We ran r²SCAN on magnesium manganese oxide (Mg3MnO4) [Pmmm] (+1.6% biaxial strain in (010), no Poisson relaxation) and found that its net spin moment is 0.00 μB per atom.
We ran LDA on neptunium rhodium germanide (NpRh2Ge2) [I4/mmm] (+4.5% uniaxial deformation along [001]) and found that its net spin moment is 0.81 μB per atom.
We ran r²SCAN on the Ir-Co-Ru compound IrCo3Ru [R3m] and found that its net spin moment is 1.48 μB per atom.
When RuCo4Ni5 [P3m1] is calculated with PBEsol+SOC, the net spin moment is 0.89 μB per atom.
When manganese mercury sulfide (Mn3HgS4) [Pmm2] is calculated with HSE06 (remark: not the ground state), the net spin moment is 1.88 μB per atom.
When the Fe-Ni-Cu compound FeNi9Cu2 [P4/mmm] is calculated with LAK, the net spin moment is 0.76 μB per atom.
When CrBrI2 [Amm2] is calculated with rev-vdW-DF2+U (remark: not the ground state), the net spin moment is 0.75 μB per atom.
We ran r²SCAN on ruthenium cobalt lead oxide (RuCoPbO6) [P312] and found that its net spin moment is 0.13 μB per atom.